Computed values

According to DFT-PBEsol, Fe2BiSbO8 [Immm] has a net moment of 0.00 μB/atom.

At the DFT-HSE06 level, rhombohedral Ba6Re2N6O [R-3, #148] (+1.6% biaxial (0001) strain at constant perpendicular cell length) shows a calculated band gap of 0.00 eV.

In the lab, TiAl (γ, P4/mmm) shows a bulk modulus of 111 GPa. According to EAM (force field), gamma-TiAl has a bulk modulus of 70 GPa.

At the HSE06+D3 level, 1T-HfS2 (-2% uniaxial strain parallel to [0001]) shows a mean electron mass of 0.59 m_e.

According to DFT-r2SCAN, cubic YGa3 [Pm-3m, #221] (-2% equibiaxial strain in (001)) (remark: without LO-TO splitting) has a top optical phonon of 228 cm-1.

At the SCAN level, trigonal MnZnS2 [P3m1, #156] (without spin polarization) shows an energy relative to the ferromagnetic start of 2113 meV per Mn atom.

According to DFT-PBEsol, rhombohedral Ga5Al2As5Sb2 [R3m, #160] has a volume of 24.5 Å³/atom.

At the DFT-HSE06 level, tetragonal In2Sc3Ga2N7 [I4mm, #107] shows a calculated smallest direct gap of 1.544 eV.

Experimentally, Cu9In4 (cubic, P-43m) at ambient pressure has a = 9.097 Å. According to DFT-PBEsol, cubic Cu9In4 [P-43m, #215] (at 10 GPa) has a lattice constant a of 8.846 Å, a density of 9.895 g/cm³, a mean distance to the nearest neighbour of 2.494 Å, a shortest distance from Cu to its first shell of neighbours of 2.428 Å, a longest distance from Cu to its first shell of neighbours of 3.146 Å and a change in volume of -6.512 %.

At the optB86b-vdW level, La2NiPdZn [Imm2] shows a density of states within about 0.2 eV of the Fermi level of 0.810 states/eV per atom.

According to DFT-r2SCAN, LaTaO4 [I41/a] (at 20 GPa) has a mean electron mass of 1.73 m_e.

According to DFT-r2SCAN, orthorhombic V2Pt3 [Cmcm, #63] (constrained to the V2Ni3 lattice) has an elastic Debye temperature of 505.4 K.

According to DFT-PBEsol, trigonal Ti4TaCrB4 [P3m1, #156] has a volume of 12.9 Å³/atom.

According to DFT (LDA), HfTaSe4 [P-3m1] (+1.5% biaxial strain in the (0001) plane) has a density of states within about 0.2 eV of the Fermi level of 0.427 states/eV per atom.

At the DFT-PBEsol level, monoclinic CrGeF4 [C2/c, #15] (remark: not the ground state; without LO-TO splitting) shows a top optical phonon of 469 cm-1.

According to DFT-PBEsol, PbSnSeTe [P4mm] (+3% uniaxial strain along [001]) has a mean transverse strain of -0.229 %.

At the OFR2 level, cubic Ti2MoRh [Fm-3m, #225] (constrained to the Ti2MoCo lattice) shows a calculated band gap of 0.00 eV.

At the DD-RSH-CAM level, triclinic C4H6N4O3Se2 [P-1, #2] (at 2 GPa) shows a calculated band gap of 5.70 eV.

According to DFT-PBEsol, SrRuTeO6 [P-31m] has an energy relative to the P312 order of 116.4 meV/atom.

According to MS-B86bl, tetragonal Cu2CrGeSe4 [I-42m, #121] (+3% equibiaxial strain in (001)) has a net moment of 0.50 μB/atom.

At the DFT-r2SCAN level, orthorhombic ordered CuGa0.5Al0.5Se2 [Fmm2, #42] shows a lattice constant a of 7.835 Å, a lattice constant b of 7.842 Å, a lattice constant c of 11.29 Å, a density of 5.167 g/cm³ and a mean distance to the nearest neighbour of 2.408 Å.

According to DFT-r2SCAN, SrPtPb [P213] has an energy of formation of -0.71 eV/atom.

According to DFT (LDA), orthorhombic Ti2MoN3 [Immm, #71] has a density of states within about 0.2 eV of the Fermi level of 0.446 states/eV per atom.

According to PBE0, Rb2K2ZnBi2 [R-3m] has a calculated band gap of 1.60 eV.

At the DFT-PBEsol level, monoclinic Mg2Ni2Si3 [C2/m, #12] (-2% uniaxial strain parallel to [100]) shows a volume of 13.7 Å³/atom.

According to LMBJ, monoclinic C6Cl6 [P21/c, #14] has a mean electron mass of 3.28 m_e.

According to DFT-r2SCAN, Cd2Hg4Se3S3 [P1] (-1% biaxial strain in the (010) plane) has a volume of 27.4 Å³/atom.

According to WC, monoclinic Ca3Mn2N4 [C2/m, #12] (collinear AFM, moments changing sign from one (010) plane to the next) has a density of states within about 0.4 eV of the Fermi level of 0.489 states/eV per atom and a largest spin moment on one atom of 0.993 μB.

At the rev-vdW-DF2 level, D022 Pd3In shows a volume of 16.3 Å³/atom.

At the DFT-PBEsol level, orthorhombic Ti2Fe7 [Fmmm, #69] (remark: without LO-TO splitting) shows a top optical phonon of 426 cm-1.

According to DFT (LDA), URh2Ge2 [I4/mmm] (+1.6% uniaxial strain along [100]) has a volume of 16.5 Å³/atom.

At the PET-MAD-S 1.6 (machine-learned potential) level, monoclinic MoPb3S6Se2 [C2/m, #12] shows a shear modulus (Hill average) of 16.59 GPa, a Young's modulus (Hill average) of 41.54 GPa, a Poisson's ratio (Hill average) of 0.252, a longitudinal speed of sound in a polycrystal of 3.019 km/s, a transverse speed of sound in a polycrystal of 1.738 km/s and an elastic Debye temperature of 191.7 K.